{"formula": "free-standing (101) slab of tetragonal (P42/nmc) ZrO2 with 6 cation layers", "case": "indexed on a 3.6 × 3.6 × 5.2 Å cell, bare, doped with 1 Hf for Zr per 45 Å² cell, dopants in the outermost cation layer", "xc": "one-shot HSE06 on r2SCAN+rVV10 orbitals and geometries", "remark": "not checked against measurements", "solution energy (taking up monoclinic HfO2 and giving off monoclinic ZrO2) [eV per Hf]": 0.142}